Computed values

chlorinated rutile TiO2(110), with 2.6 terminal Cl and 2.6 bridging Cl per nm², S atom (bonded to H and C, and to Ti of the surface; donating an H bond to O) of intact adsorbed EtSH, coverage 0.87 per nm² | r2SCAN+rVV10 | bond length S-H 1.35 Å | bond length S-C 1.82 Å | bond length S-Ti (to the surface) 2.66 Å | hydrogen-bond length from H to its acceptor (donated to O) 2.29 Å | height above the adsorbate-free surface's top heavy atom 0.1 Å